Q: What does r2SCAN give for a Ga atom (bonded to 4 O at 1.83 to 1.95 Å) (the highest in coupling of 3 such) in a-In–Ga–Zn–O with cation ratio In:Ga:Zn = 1:4:1 (non-defective cell, melt-quench realization 7) (remark: such values missed their lab check; a learned potential made the glass)?
A: The ⁷¹Ga quadrupole coupling C_Q (eQV_zz/h) is 22.1 MHz and the asymmetry ηQ of the quadrupole coupling tensor is 0.24.

Task: estimate the HSE06 on r2SCAN geometries result for a Ga atom (bonded to 4 O at 1.85 to 1.93 Å) in a-In–Ga–Zn–O with cation ratio In:Ga:Zn = 2:3:1 (non-defective cell, melt-quench realization 3) (remark: such values missed their lab check; a learned potential made the glass).
Answer: ⁷¹Ga quadrupole coupling C_Q (eQV_zz/h) 24.6 MHz

Task: estimate the r2SCAN result for a Ga atom (bonded to 4 O; 3.43 Å from the defect) at an O vacancy (charge +2; the missing O was bonded to 4 In; nearest metals In at 2.3 Å, In at 2.4 Å, In at 2.4 Å, Zn at 2.8 Å and In at 3.3 Å) in amorphous In-Ga-Zn oxide (In:Ga:Zn = 1:1:2) (remark: such values missed their lab check; a learned potential made the glass; includes a lasting rearrangement of the glass; the sign means little, as η is near 1).
Answer: ⁷¹Ga quadrupole coupling C_Q (eQV_zz/h) -21.6 MHz and asymmetry ηQ of the quadrupole coupling tensor 0.94

Task: estimate the r2SCAN result for a Ga atom (bonded to 4 O; 3.50 Å from the defect) at interstitial H (charge -1; as a hydroxyl; nearest metals Ga at 2.4 Å, Ga at 2.4 Å, Ga at 2.9 Å, Ga at 3.3 Å and Ga at 3.4 Å) in Ga2O3 in the amorphous phase (remark: such values missed their lab check; a learned potential made the glass; metals trap two of the electrons; includes a lasting rearrangement of the glass).
Answer: ⁷¹Ga quadrupole coupling C_Q (eQV_zz/h) -14.1 MHz and asymmetry ηQ of the quadrupole coupling tensor 0.60

Q: What does HSE06 on r2SCAN geometries give for a Ga atom (with a share of the trapped electrons; neighbours O at 1.90, 1.97 and 2.02 Å; nearest metal In at 3.17 Å; 1.74 Å from the defect) at an O vacancy (charge 0; the missing O was bonded to 1 In and 2 Ga; nearest metals Ga at 1.7 Å, Ga at 2.0 Å, In at 2.4 Å, In at 2.9 Å and Ga at 3.7 Å) in amorphous InGaO_x (In/Ga = 2/1) (remark: such values missed their lab check; a learned potential made the glass; it may ionize in a larger cell)?
A: The ⁷¹Ga quadrupole coupling C_Q (eQV_zz/h) is -17.1 MHz and the asymmetry ηQ of the quadrupole coupling tensor is 0.75.

Q: What does HSE06 on r2SCAN geometries give for a Ga atom (bonded to 4 O; 3.91 Å from the defect) at interstitial H (charge -1; as a hydroxyl; nearest metals Ga at 2.4 Å, Ga at 2.4 Å, In at 3.0 Å, In at 3.0 Å and Zn at 3.3 Å) in a-In–Ga–Zn–O with cation ratio In:Ga:Zn = 3:1:1 (remark: such values missed their lab check; a learned potential made the glass; metals trap two of the electrons, and in HSE06 such forms are almost never as stable as charge +1; includes a lasting rearrangement of the glass; the sign means little, as η is near 1)?
A: The ⁷¹Ga quadrupole coupling C_Q (eQV_zz/h) is 12.8 MHz.

Task: estimate the HSE06 on r2SCAN geometries result for a Ga atom (bonded to 5 O at 1.90 to 1.93 Å) in amorphous InGaO_x (In/Ga = 1/5) (non-defective cell, melt-quench realization 4) (remark: such values missed their lab check; a learned potential made the glass).
Answer: ⁷¹Ga quadrupole coupling C_Q (eQV_zz/h) 20.8 MHz

Q: What does HSE06 on r2SCAN geometries give for a Ga atom (bonded to 4 O at 1.81 to 1.88 Å) in amorphous Ga-Zn oxide (Ga:Zn = 1:2) (defect-free, quenched sample 7) (remark: such values missed their lab check; a learned potential made the glass)?
A: The ⁷¹Ga quadrupole coupling C_Q (eQV_zz/h) is -14.9 MHz.

Q: What does r2SCAN give for a Ga atom (bonded to 5 O at 1.88 to 2.04 Å) in amorphous GaZnO_x (Ga/Zn = 5/1) (non-defective cell, melt-quench realization 5) (remark: such values missed their lab check; a learned potential made the glass)?
A: The ⁷¹Ga quadrupole coupling C_Q (eQV_zz/h) is 14.0 MHz and the asymmetry ηQ of the quadrupole coupling tensor is 0.58.

Q: What does r2SCAN give for a Ga atom (bonded to 4 O; 3.76 Å from the defect) at interstitial H (charge -1; as a hydroxyl; nearest metals Ga at 2.5 Å, In at 2.6 Å, Zn at 2.6 Å, Zn at 3.0 Å and In at 3.1 Å) in a-In–Ga–Zn–O with cation ratio In:Ga:Zn = 3:2:1 (remark: such values missed their lab check; a learned potential made the glass; it may ionize in a larger cell; metals trap two of the electrons, and in HSE06 such forms are almost never as stable as charge +1; includes a lasting rearrangement of the glass)?
A: The ⁷¹Ga quadrupole coupling C_Q (eQV_zz/h) is 16.5 MHz and the asymmetry ηQ of the quadrupole coupling tensor is 0.27.

Q: What does r2SCAN give for a Ga atom (bonded to 4 O at 1.85 to 1.87 Å) in amorphous In-Ga oxide (In:Ga = 1:1) (defect-free, quenched sample 5) (remark: such values missed their lab check; a learned potential made the glass; the sign means little, as η is near 1)?
A: The ⁷¹Ga quadrupole coupling C_Q (eQV_zz/h) is -10.4 MHz and the asymmetry ηQ of the quadrupole coupling tensor is 0.97.

Task: estimate the HSE06 on r2SCAN geometries result for a Ga atom (bonded to 4 O and 1 H; to 4 O without the defect; 1.77 Å from the defect) at interstitial H (charge -1; as H on metal; nearest metals Zn at 1.6 Å, Ga at 1.8 Å, In at 2.8 Å, In at 3.1 Å and In at 3.3 Å) in a-In–Ga–Zn–O with cation ratio In:Ga:Zn = 2:1:2 (remark: such values missed their lab check; a learned potential made the glass; usually not the lowest form at this charge).
Answer: ⁷¹Ga quadrupole coupling C_Q (eQV_zz/h) 14.1 MHz

Q: What does r2SCAN give for a Ga atom (bonded to 4 O at 1.79 to 1.91 Å) (the higher in coupling of 2 such) in amorphous Ga-Zn oxide (Ga:Zn = 2:1) (defect-free, quenched sample 7) (remark: such values missed their lab check; a learned potential made the glass)?
A: The ⁷¹Ga quadrupole coupling C_Q (eQV_zz/h) is 19.3 MHz and the asymmetry ηQ of the quadrupole coupling tensor is 0.71.

Q: What does LAK on r2SCAN geometries give for a Ga atom (with a share of the trapped electrons; neighbours O at 1.89, 1.92 and 2.00 Å; nearest metal Zn at 2.60 Å; 1.37 Å from the defect) at an O vacancy holding one H (charge -1; as H on metal; the missing O was bonded to 2 Ga and 1 Zn; nearest metals Ga at 1.4 Å, Zn at 1.9 Å, Ga at 2.3 Å, Ga at 3.0 Å and Zn at 3.4 Å) in InGaZnO4 in the amorphous phase (remark: such values missed their lab check; a learned potential made the glass; it may ionize in a larger cell; metals trap two of the electrons, and in HSE06 such forms are almost never as stable as charge +1)?
A: The ⁷¹Ga quadrupole coupling C_Q (eQV_zz/h) is -19.8 MHz and the asymmetry ηQ of the quadrupole coupling tensor is 0.34.

Task: estimate the HSE06 on r2SCAN geometries result for a Ga atom (bonded to 4 O; 3.15 Å from the defect) at an O vacancy (charge +2; the missing O was bonded to 2 Ga and 1 Zn; nearest metals Ga at 2.7 Å, Ga at 3.2 Å, Ga at 3.3 Å, Zn at 3.4 Å and Ga at 3.5 Å) in amorphous Ga-Zn oxide (Ga:Zn = 1:1) (remark: such values missed their lab check; a learned potential made the glass; includes a lasting rearrangement of the glass).
Answer: ⁷¹Ga quadrupole coupling C_Q (eQV_zz/h) 29.6 MHz

Task: estimate the r2SCAN result for a Ga atom (bonded to 5 O; 3.96 Å from the defect) at interstitial H (charge -1; as a hydroxyl; nearest metals Ga at 2.5 Å, In at 2.7 Å, Ga at 2.8 Å, Ga at 3.0 Å and In at 3.1 Å) in amorphous In-Ga oxide (In:Ga = 1:2) (remark: such values missed their lab check; a learned potential made the glass; metals trap two of the electrons, and in HSE06 such forms are almost never as stable as charge +1).
Answer: ⁷¹Ga quadrupole coupling C_Q (eQV_zz/h) -32.8 MHz and asymmetry ηQ of the quadrupole coupling tensor 0.19

Task: estimate the r2SCAN result for a Ga atom (bonded to 4 O at 1.81 to 1.87 Å) in a-In–Ga–Zn–O with cation ratio In:Ga:Zn = 1:2:1 (non-defective cell, melt-quench realization 5) (remark: such values missed their lab check; a learned potential made the glass).
Answer: ⁷¹Ga quadrupole coupling C_Q (eQV_zz/h) 17.5 MHz and asymmetry ηQ of the quadrupole coupling tensor 0.74

Task: estimate the HSE06 on r2SCAN geometries result for a Ga atom (with a share of the trapped electrons; neighbours O at 1.86, 1.91 and 2.00 Å; nearest metal In at 2.85 Å; 3.43 Å from the defect) at an O vacancy holding one H (charge -1; as H on metal; the missing O was bonded to 2 In and 2 Ga; nearest metals Ga at 1.8 Å, In at 2.3 Å, In at 2.6 Å, Ga at 3.4 Å and Ga at 3.5 Å) in amorphous InGaO_x (In/Ga = 3/1) (remark: such values missed their lab check; a learned potential made the glass; the structure isn't a minimum in HSE06; it may ionize in a larger cell; metals trap two of the electrons, and in HSE06 such forms are almost never as stable as charge +1; includes a lasting rearrangement of the glass; the sign means little, as η is near 1).
Answer: ⁷¹Ga quadrupole coupling C_Q (eQV_zz/h) 16.4 MHz and asymmetry ηQ of the quadrupole coupling tensor 0.95

Q: What does HSE06 on r2SCAN geometries give for a Ga atom (bonded to 4 O; 2.61 Å from the defect) at an O vacancy (charge +2; the missing O was bonded to 2 In and 1 Ga; nearest metals In at 2.3 Å, Ga at 2.6 Å, In at 2.8 Å, Zn at 3.0 Å and In at 3.8 Å) in a-In–Ga–Zn–O with cation ratio In:Ga:Zn = 4:1:1 (remark: such values missed their lab check; a learned potential made the glass)?
A: The ⁷¹Ga quadrupole coupling C_Q (eQV_zz/h) is 28.1 MHz.

Q: What does HSE06 on r2SCAN geometries give for a Ga atom (bonded to 4 O at 1.79 to 1.88 Å) (the higher in coupling of 2 such) in amorphous GaZnO_x (Ga/Zn = 1/5) (non-defective cell, melt-quench realization 5) (remark: such values missed their lab check; a learned potential made the glass)?
A: The ⁷¹Ga quadrupole coupling C_Q (eQV_zz/h) is 16.8 MHz.